Simulation summary

Within r2SCAN+rVV10, a C atom (in a molecule with no bond to the surface; bonded to H, N and C; one of 2 alike) of intact adsorbed pyridine on a-SiO2 (4.1 OH/nm²) (coverage = 0.69/nm2) (remark: one small patch, and a learned potential made the glass; the surface is metastable, as it has a lower form) is found to have a length of the C–H bond of 1.08 Å, a length of the C–N bond of 1.34 Å, a C-C bond distance of 1.39 Å and a height h above the top non-H atom of the adsorbate-free slab of -0.6 Å.